Simulation summary

We ran optB88-vdW//r²SCAN+rVV10 on the reaction [C2H3O2]* + HfCp2Me2 → Me* + [C2H3O2]Hf(C5H5)2Me* (HfCp2Me2 = bis(cyclopentadienyl)dimethylhafnium) at a full inhibitor layer of acetic acid (bound by AcOH + OH* → C2H3O2* + H2O; 6.7 per nm²), less one molecule per cell, on a-HfO2 with a surface OH coverage of 6.7 per nm² (1.19 nm² cell) (remark: not checked against measurements; one patch of a glass that a learned potential made) and found that its energy of the adsorbed products relative to the separated reactants is 0.35 eV. When SiH2(CH3)2* → SiH(CH3)2* + H* on Mo(110) is calculated with RPBE//rev-vdW-DF2 (remark: not checked against measurements), the ΔrE for separately adsorbed species is -0.30 eV. We ran HSE06-D3(BJ)//r²SCAN+rVV10 on the reaction N-H* + HfI4 → N-HfI3* + HI on AlN(0001) surface terminated by NH2 on three quarters of the top Al and by NH3 on the remaining quarter (1.00 nm² cell) (remark: not checked against measurements; the adsorbed by-product has given its proton to another atom; the polar slab has an unscreened field) and found that its energy of the adsorbed products relative to the separated reactants is -2.18 eV and its E_des of the gaseous product is 0.64 eV. We ran optB88-vdW//rev-vdW-DF2 on the reaction Ru(PhEt)(chd)* → Ru(cyclo[C(CHCH3)CHCHCHCHCH])(chd)* + H* on Ru(0001) (PhEt: ethylbenzene, chd: 1,3-cyclohexadiene) (remark: this method puts whole depositions too far uphill) and found that its ΔrE for separately adsorbed species is -2.49 eV. When the reaction MoOCl4 → MoOCl2* + Cl* + Cl* (in which further bonds part too, opening one of the surface's Si-O bonds) on dehydrated surface of amorphous SiO2 bearing strained, exposed Si centers and 1.4 free OH groups per square nanometer (1.45 nm² cell) is calculated with HSE06-D3(BJ)//r²SCAN+rVV10 (remark: not checked against measurements; one patch of a glass that a learned potential made; other bonds change too; the slab has a lower form), the energy of the adsorbed products relative to the separated reactants is -3.96 eV. We ran r²SCAN+rVV10 on the reaction Cu(acac)2 → Cu(acac)* + acac* (dissociative adsorption) on bare Rh(111) (0.99 nm² cell) (remark: not checked against measurements; r2SCAN+rVV10's magnetism here may be an artefact) and found that its reaction energy with the separated reactants as the zero of energy, to the product is -3.41 eV. When CH3CHCH_ads → CH3CCH_ads + H_ads on silicon-terminated NbSi2(10-12) is calculated with r²SCAN+rVV10//rev-vdW-DF2 (remark: not checked against measurements), the ΔrE for separately adsorbed species is -0.24 eV. When the reaction MoF6 → MoF5* + F* at a full inhibitor layer of bis(dimethylamino)dimethylsilane (bound by SiMe2(NMe2)2 → SiC4H12N* + C2H6N*; 1.1 per nm²) on pristine TiN(100) (1.78 nm² cell) is calculated with rev-vdW-DF2//r²SCAN+rVV10 (remark: not checked against measurements; its electronic state is in doubt), the energy of the adsorbed products relative to the separated reactants is -5.53 eV. When the elementary step SiN(C(CH3)(NCH3))(CH3)* → Si* + Me-amd* over Ni(111) (Me-amd: N,N'-dimethylacetamidinate) is calculated with rev-vdW-DF2 (remark: not checked against measurements), the ΔrE for separately adsorbed species is 0.11 eV. We ran RPBE//rev-vdW-DF2 on SiF3N(CH3)2_ads → SiF2N(CH3)2_ads + F_ads on silicon-terminated Mo3Si(110) (remark: not checked against measurements) and found that its ΔrE for separately adsorbed species is -0.64 eV. When the reaction AlH3I* + Cu* → AlH2I* + CuH* on Al-terminated θ-CuAl2(001) is calculated with rev-vdW-DF2 (remark: this method puts whole depositions too far uphill; the surface itself rearranges), the ΔrE for separately adsorbed species is 0.08 eV. When the ligand transfer F* + TiCl4 → Cl* + TiFCl3, which hands Cl to a top Ga atom (originally bonded to 3 F and 2 O; already with 1 Cl in place of as many F) on F-terminated β-Ga2O3(010) (11.6 F/nm²) (1.37 nm² cell) is calculated with ωB97M-V//r²SCAN+rVV10 (remark: not checked against measurements; the ligand ends on another atom; the surface is metastable, as it has a lower form), the ΔE_rxn (separated reactants → separated products) is -0.61 eV and the desorption energy of the volatile product is 0.84 eV.